A 2D form of YHSe₂ in P2₁/m (1 layer thick) was studied in vdW-DF2, where its formation energy from the elements equals -1.2 eV/atom. CaNiIn₂ in Cmcm was studied in r²SCAN, where its formation energy from the elements equals -0.4 eV/atom. Pd3Zn2O8 in C2/m was studied in MACE-MPA-0 (machine-learned potential), where its formation energy from the elements equals -0.8 eV/atom. Within vdW-DF3-opt1, AsP₃Te₆ in Cm is found to have a formation energy from the elements of 0.1 eV/atom. Mo₃VTe₂Se₆ in Pm was studied in MACE-MPA-0 (machine-learned potential) (remark: doubtful: it includes the strain energy of another functional's geometry), where its formation energy from the elements equals -0.5 eV/atom. Within HSE, ZnAlGaSiAs4 in I-4 is found to have a formation energy from the elements of -0.4 eV/atom. Within BEEF-vdW, YZr₄Ru₅ in P4/mmm (remark: doubtful: it includes the strain energy of another functional's geometry) is found to have a formation energy from the elements of -0.6 eV/atom. Ge₇C in Pmm2 was studied in HSE, where its formation energy from the elements equals 0.3 eV/atom. Within SOGGA, Mg₄Au₅Cu in P4/mmm (remark: doubtful: it includes the strain energy of another functional's geometry) is found to have a formation energy from the elements of -0.5 eV/atom. BaSeAsPO8 in Cm was studied in HSE, where its formation energy from the elements equals -1.7 eV/atom. Ti₂NbGe₂ in P4/mbm was studied in SevenNet-0 (machine-learned potential), where its formation energy from the elements equals -0.6 eV/atom. Cs₂MnF₂Cl₄ in I4/mmm was studied in HSE, where its formation energy from the elements equals -2.0 eV/atom. Sc₆PAs₅ in C2/m was studied in r²SCAN+D3(BJ), where its formation energy from the elements equals -1.7 eV/atom. BaIrO2 in Cmcm was studied in LDA (remark: doubtful: it includes the strain energy of another functional's geometry), where its formation energy from the elements equals -1.8 eV/atom. Within GGA-PBEsol, TaAs (tantalum monoarsenide) in P6₃/mmc is found to have a formation energy from the elements of -0.5 eV/atom. Within MACE-MPA-0 (machine-learned potential), Zr₄C₂TeSe in P6̄m2 is found to have a formation energy from the elements of -1.1 eV/atom. Ac₂Cu₂O₂SeS in Imma was studied in r²SCAN, where its formation energy from the elements equals -2.2 eV/atom. K₂AuBr₄ in P4/mmm was studied in GGA-PBEsol, where its formation energy from the elements equals -1.2 eV/atom. Within HSE, V₃CoNi₂ in P4/mmm (remark: doubtful: it includes the strain energy of another functional's geometry) is found to have a formation energy from the elements of 0.0 eV/atom. AlInGa₆Te₄Se₄ in P1 was studied in rev-vdW-DF2, where its formation energy from the elements equals -0.4 eV/atom. YZr₅N₆ in C2/m was studied in MS-PBEl (remark: doubtful: it includes the strain energy of another functional's geometry), where its formation energy from the elements equals -1.7 eV/atom. BaCaZn2Sn2 in Imm2 was studied in PET-OMat-S (machine-learned potential), where its formation energy from the elements equals -0.5 eV/atom. Within GGA-PBEsol, Ba₂ZnSi₂O₇ in C2/c is found to have a formation energy from the elements of -2.8 eV/atom. Sc8RuPtPd4Zn2 in C2/m was studied in GGA-PBEsol, where its formation energy from the elements equals -0.8 eV/atom.